Simulation summary

gaseous ScH(NHMe)2, name: hydridobis(methylamido)scandium
functional: ωB97X-D3(BJ)
center-to-ligand Sc-H separation: 1.865 angstrom
center-to-ligand Sc-N separation: 1.977 angstrom
θ_H-Sc-N: 119 deg
angle between two Sc–N bonds: 122 deg

gaseous ScHEt2, name: diethylhydridoscandium
functional: ωB97X-D3(BJ)
center-to-ligand Sc-H separation: 1.861 angstrom
center-to-ligand Sc-C separation: 2.152 angstrom
angle between two Sc–C bonds: 121 deg
θ_C-Sc-H: 119 deg